We ran r2SCANh on a neutral In-on-Sc antisite defect (InSc) (site 2 of 2) in InSc5Y2N8 in P4/mmm, No. 123 (supercell of 32 atoms) and found that its calculated largest gap near EF is 1.512 eV and its calculated energy gap between occupied and unoccupied states is 1.512 eV.
When Ga4CuRh3 in I4/mmm, No. 139 is calculated with vdW-DF3-opt2 (remark: doubtful: it includes the strain energy of another functional's geometry), the formation energy per atom is -0.47 eV per atom.
We ran r²SCAN on the (100) face of Al2AuPtLa in P4/nmm, No. 129 (6.6-Å-thick slab) and found that its calculated energy gap is 0.00 eV.
We ran r²SCAN on Bi at the Te position (BiTe) in SnPb2Se2Te in P-3m1, No. 164 (1/4 substitution) and found that its lattice constant a is 4.390 Å, its cell parameter along the c axis is 10.86 Å, its avg. dopant–NN distance (6 neighbors) is 3.182 Å and its relative change in mean atomic volume is -0.820 %.
When Al6AsN5 in P31m, No. 157 is calculated with PBEsol, the formation energy per atom is -1.18 eV per atom.
When W4ZrTiMo2S16 in Amm2 is calculated with HSE06 (remark: doubtful: it includes the strain energy of another functional's geometry), the formation energy per atom is -0.94 eV per atom.
When InTi4N3 in P63/mmc, No. 194 is calculated with HSE06, the calculated energy gap between occupied and unoccupied states is 0.000 eV.
When the (11-20) surface of BaRhTeO6 in P312 (7.8 Å film) is calculated with HSE06, the magnetization M is 0.11 μB per atom.